InCl3 (C2/m): calculated and measured properties

Formation energy: calculated: r²SCAN -1.399 eV/atom; revTPSS -1.164 eV/atom; optB86b-vdW -1.304 eV/atom; PBE0 -1.26 eV/atom; r²SCAN+D3(BJ) -1.453 eV/atom; r²SCAN+D4 -1.45 eV/atom; vdW-DF-cx -1.269 eV/atom; GGA-PBEsol -1.187 eV/atom; LDA -1.313 eV/atom; HSE -1.248 eV/atom; GGA-PBE -1.157 eV/atom; SevenNet-l3i5+D3(BJ) (machine-learned potential) -1.251 eV/atom; r²SCAN+rVV10 -1.461 eV/atom; BEEF-vdW -1.246 eV/atom | lab: -128.4 kcal/mol, or -1.392 eV/atom (formation enthalpy, 298 K)
Cohesive energy: calculated: GGA-PBE 2.81 eV/atom; r²SCAN+rVV10 3.11 eV/atom; r²SCAN 2.97 eV/atom; diffusion Monte Carlo, on the r²SCAN+rVV10 structure 3.04 eV/atom; AFQMC, on the r²SCAN+rVV10 structure 3.05 eV/atom; RPA, on the r²SCAN+rVV10 structure 2.82 eV/atom | lab: 2.92 eV per atom (heats of formation)
Density: calculated: r²SCAN+rVV10 3.49 g/cm³; HSE06+D3 3.316 g/cm³; optB86b-vdW 3.44 g/cm³; rev-vdW-DF2 3.43 g/cm³; GGA-PBE 2.85 g/cm³; r²SCAN 3.27 g/cm³ | lab: 3.46 g/cm³ (298 K); 3.45 g/cm³ (monoclinic, 293 K)